Computed values

NbPt₂Ni in No. 139 by PBEsol+SOC → N(E) within ~0.2 eV of E_F 0.494 states/eV per atom
Ti₈Al₄CN₃ in No. 164, -3% axial strain in the [1-100] direction by r2SCAN → N(E) within ~0.4 eV of E_F 0.416 states/eV per atom, total energy per atom referenced to zero strain 11.76 meV atom⁻¹, uniaxial normal stress (compression negative) -9.703 GPa
C₄O₂Se₄ in No. 14, (010) biaxial strain, ε = -0.75% by r2SCAN+D4 → reciprocal of the direction-averaged inverse hole effective mass 2.999 m₀, total energy per atom referenced to zero strain 0.294 meV atom⁻¹, average in-plane normal stress (+ tensile, − compressive) -0.351 GPa
thiourea phase V (CH₄N₂S), under 8 GPa pressure by HSE06+D3 → calculated E_g^dir 4.119 eV
Na₂UO₃ in No. 12 by r2SCAN (remark: doubtful) → isotropic shear modulus μ (Hill approximation) 39.96 GPa, Young's modulus E in the Hill approximation 100.9 GPa, polycrystalline Poisson's ratio ν (Hill average) 0.262, polycrystalline longitudinal sound velocity 4.385 km/s, transverse wave speed c_T in a polycrystalline solid 2.488 km/s, θ_D from the mean sound velocity 339.9 K
BaAg₂SnSe₂Te₂ in No. 42 by HSE12s → calculated E_g^dir 1.127 eV
BaBe₂MgB₂O₆F₂ in No. 147 by r2SCAN → calculated E_g^dir 7.220 eV
Fe₅Si in No. 164, (0001) biaxial strain, ε = -0.5% by v2-sregTM → N(E) within ~0.2 eV of E_F 0.740 states/eV per atom, spin polarization P close to the Fermi level -21.15 %, largest on-site spin moment 2.330 Bohr magnetons
MnTe in P63/mmc, -1% biaxial strain in the (0001) plane by LDA → calculated band gap E_g 0.00 eV; vs experiment: unstrained MnTe (NiAs type, P63/mmc): band gap = 1.3 eV
Sr₃CaO₄ in No. 221 by PBEsol+U → calculated band gap E_g 3.22 eV
Ag₃CuCl₈ in No. 166 by PBEsol+DMFT → maximum long-time d-shell magnetic moment in the paramagnetic phase 0.003 Bohr magnetons, maximum equal-time d-shell moment 0.221 Bohr magnetons, quasiparticle mass enhancement 1.000
Cd₃Sn₂Se₂Te₃ in No. 12 by PET-OMat-S (machine-learned potential) → isotropic shear modulus μ (Hill approximation) 17.33 GPa, Young's modulus E in the Hill approximation 43.48 GPa, polycrystalline Poisson's ratio ν (Hill average) 0.255, polycrystalline longitudinal sound velocity 2.857 km/s, transverse wave speed c_T in a polycrystalline solid 1.639 km/s, θ_D from the mean sound velocity 177.0 K